First-principles data

r2SCAN run on VRuIrGa (F-43m), (110) surface, 8.5 Å film finished: calculated band gap = 0.0 eV
WC run on AgSbS₂ (100) (P4mm), t_film = 11.0 Å (remark: doubtful: it includes the strain energy of another functional's geometry) finished: surface energy = 0.2 J/m2